1. cubic AsIn [F$\bar{4}$3m], hexagonal stacking inclusion, four layers thick, on (111), for the pair of interfaces, repeat distance 56 Å: HSE06 on r²SCAN geometries (remark: not checked against measurements; the cell has little or no gap; a shift away from the gap comes only from the repetition) computed BGN -0.006 eV, ΔE$_{v}$ relative to the perfect crystal 0.012 eV, conduction band offset relative to the perfect crystal (positive upward) 0.018 eV
2. cubic CdTe [F$\bar{4}$3m], coherent twin boundary with (111) as the twin plane, rotation-type twin, biaxially compressed by 2% in the fault plane, boundary-to-boundary separation 34 Å: r2SCAN (remark: not checked against measurements; a shift away from the gap comes only from the repetition) computed BGN -0.003 eV, ΔE$_{v}$ relative to the perfect crystal 0.002 eV, conduction band offset relative to the perfect crystal (positive upward) 0.005 eV